r2SCAN shifted to the HSE06 gap predicts that Tl5GaF8 (F-43m) has an energy at which direct absorption first reaches 10 per micrometre of 4.76 eV, a direct absorption coefficient at 589 nm of 0.00 per μm and a maximum theoretical PV efficiency for a 0.5-micrometer-thick absorber (direct absorption only) of 0.0 %.

HSE06 predicts that monoclinic TiBaLiF6 (C2/c) has a calculated direct gap E_g^dir of 3.36 eV.